{"formula": "Rb3CuMn2Cl9", "sg": "C2/m", "xc": "r2SCAN+U", "me* [m_0]": 0.79}